Calculated properties

[PBEsol] WAu2 (space group P6/mmm): mean atomic volume = 16.5 Å3/atom
[HSE06] GaAg3 (space group Pm-3m, no. 221): mean atomic volume = 17.3 Å3/atom